First-principles data

P2O3 (space group P42/mcm) / GGA-PBEsol / D(E) averaged from about 0.2 eV below to about 0.2 eV above EF 0.202 states/eV per atom
WMoS₄, two-dimensional crystal, ΔL/L0 = +3% along the in-plane direction orthogonal to a shortest lattice vector, other dimensions clamped / HSE / valence band maximum below the vacuum level 6.24 eV
ReSTe (space group P63mc) / HSEsol / calculated bandgap 0.00 eV
WP (space group P6̄m2), biaxially strained by -3% in the (0001) plane / GGA-PBE / D(E) averaged from about 0.2 eV below to about 0.2 eV above EF 0.341 states/eV per atom / ⟨vF⟩ 7.557 10⁵ m/s / E(ε) − E(0) 34.35 meV/atom / average in-plane stress (tensile positive) -13.03 GPa